Simulation summary

[r2SCAN+U] Sr3Co2NbO9 (C2) (remark: has imaginary modes): most imaginary phonon frequency = -209 cm-1
[r²SCAN] Ba₃Ho₄O₉ (R32) (remark: has imaginary modes): most imaginary phonon frequency = -11 cm-1, highest phonon frequency = 680 cm-1, highest longitudinal phonon frequency at gamma = 680 cm-1
[r²SCAN] barium monoferrite (BaFe2S4) (I4/m) (remark: has imaginary modes): most imaginary phonon frequency = -27 cm-1, highest phonon frequency = 404 cm-1
[r²SCAN] ordered BaZr₀.₇₅Ti₀.₂₅O₃ (P4/mmm) (remark: has imaginary modes): most imaginary phonon frequency = -324 cm-1, highest phonon frequency = 819 cm-1, highest longitudinal phonon frequency at gamma = 730 cm-1